When the band of the twist of CH2 bonded to two C (mixed with the bend of CH bonded to two C and Ir; wag of CH2 bonded to two C; 5 modes per cell) at the reacting site after the step O-H* + Ir(EtCp)(cod) → O-Ir(cod)* + EtCpH (cod = 1,5-cyclooctadiene) on α-cristobalite SiO₂(101) with a single-silanol density of 4.9 nm⁻² (supercell cross-section 1.6 nm²) is calculated with r2SCAN+rVV10 (remark: such values missed their lab check in r2SCAN+rVV10; the product may have lower forms), the intensity-weighted centroid of the harmonic frequencies is 1209 cm⁻¹ and the harmonic wavenumber ν̃ of the deuterated analogue (D instead of H) is 913 cm⁻¹.

When a vacancy of Te next to interstitial H in zinc-blende CdTe (F-43m) (charge +1, C2v symmetry, local vibrational mode: the highest of 3, an asymmetric Cd-H-Cd stretch) is calculated with HSE06 at r2SCAN's lattice (remark: rough, as the stretch pulls hard on its neighbours), the harmonic frequency calculated in the 64-atom host supercell with one k-point is 1106 cm⁻¹.

We ran DFT-PBEsol on the band of the Hf-N stretch of N bonded to two C and Hf (mixed with the rock of CH3 bonded to C; rock of CH3 bonded to N; the higher in wavenumber of 2 such; 2 modes per cell) at the reacting site after the step N-H* + Hf(NEtMe)4 → N-Hf(NEtMe)3* + HNEtMe on Si(100)-(2×1):H,NH₂ (one of each per dimer, NH₂ at the same end of every dimer in a row) (supercell cross-section 1.2 nm²) (remark: the product may have lower forms) and found that its intensity-weighted centroid of the harmonic frequencies is 545 cm⁻¹.

We ran RPBE at r2SCAN's lattice on a defect pair of a C substitutional on B and the H interstitial in cubic BN (charge -2, C1 but nearly Cs symmetry, local vibrational mode: the 2nd highest of 3, a bend or wag of H across its bond to C) and found that its vibrational frequency in the harmonic approximation is 1589 cm⁻¹.

We ran DFT-r2SCAN on a defect pair of a N substitutional on O and a Si substitutional on Y in cubic Y₂O₃ (Ia3̄) (charge +1, C1 symmetry, local vibrational mode: the highest of 5, shared by the defect's Si and N) (remark: its lab check passed, but had no case like this) and found that its vibrational frequency in the harmonic approximation is 780 cm⁻¹, its harmonic LVM frequency ω with ³⁰Si instead of ²⁸Si as the defect Si atom is 769 cm⁻¹ and its harmonic vibrational frequency with the defect's ¹⁴N replaced by ¹⁵N is 778 cm⁻¹.

When a defect pair of substitutional Be and the H interstitial in cubic diamond (C) (charge 0, Cs symmetry, local vibrational mode: the 2nd highest of 3) is calculated with PBEsol at r2SCAN's lattice (remark: may depend on the cell's size and k-points), the vibrational frequency in the harmonic approximation is 2079 cm⁻¹.

When a gain peak (mostly the antisymmetric C-H stretch of CH3 bonded to Si) in the infrared difference spectrum (after less before, reacting groups only, field normal to the surface, 20 cm-1 line width) of the step S-H* + SiMe3(NMe2) → S-SiMe3* + HNMe2 on Ge(100)-(2×1):H,SH (one of each per dimer, SH at the same end of every dimer in a row) (supercell cross-section 1.3 nm²) is calculated with r2SCAN+rVV10 (remark: the product may have lower forms), the vibrational frequency in the harmonic approximation is 3102 cm⁻¹.

When a defect pair of a C substitutional on O and a C substitutional on O in HfO₂ (Pca2₁) (charge -1, at a 4-fold site of O, C1 symmetry, local vibrational mode: the highest of 2, mainly a stretch of C-C) is calculated with RPBE at r2SCAN's lattice (remark: its lab check passed, but had no case like this), the vibrational frequency in the harmonic approximation is 1064 cm⁻¹.

We ran DFT-r2SCAN on a defect pair of a Mn substitutional on Ga and the Be interstitial in hexagonal GaN (charge +2, Cs symmetry, local vibrational mode: the 2nd highest of 7) and found that its vibrational frequency in the harmonic approximation is 820 cm⁻¹.

When the band of the C-C stretch of CH2 bonded to C and two Ru (mixed with the scissor of CH2 bonded to C and two Ru; one mode per cell) at the reacting site after the step Et* → CH2=CH2* + H* (earlier: Et is adsorbed alone) on bare Ru(0001) (1.0 nm² cell) is calculated with r2SCAN+rVV10 (remark: such values missed their lab check in r2SCAN+rVV10; the product may have lower forms), the vibrational frequency in the harmonic approximation is 1087 cm⁻¹.

When a defect pair of a S substitutional on C and the N interstitial in 4H-SiC (4H polytype, charge +1, C1 symmetry, further mode above the host's phonon bands: the only one, largest on a C with 4 Si as neighbours) is calculated with DFT-r2SCAN, the vibrational frequency in the harmonic approximation is 998 cm⁻¹.

We ran DFT-PBEsol on the band of the symmetric Si-C stretch of CH3 bonded to Si (mixed with the symmetric Si-O stretch of O bonded to two Si; the higher in wavenumber of 2 such; one mode per cell) at the reacting site after the step O-H* + SiMe3(NMe2) → O-SiMe3* + HNMe2 on Si0.5Ge0.5(100), with OH on each dimer's Si and H on its Ge, on alternate sides of the row (1.2 nm² cell) (remark: one random arrangement of the alloy; the product may have lower forms) and found that its vibrational frequency in the harmonic approximation is 643 cm⁻¹.